With r2SCAN+U, we obtain for Cr$_2$VO$_7$ (#173) a gravimetric capacity when filled with Li of 98 mAh/g and an average lithium insertion voltage of 3.40 V.
With r2SCAN+U, we obtain for Fe2TeO6 (P42/mnm) a gravimetric capacity when filled with Li of 154 mAh/g and an average lithium insertion voltage of 2.33 V.
Calculations on NpNiGa$_5$ (#123) with derived from the filling of voids (a learned potential's choice of filling) yield a gravimetric capacity when filled with Li of 41 mAh/g.
Calculations on Cr$_8$O$_{21}$ (#1) (element: Li) with derived from the filling of voids (a learned potential's choice of filling) yield a gravimetric capacity when filled with Li of 35 mAh/g.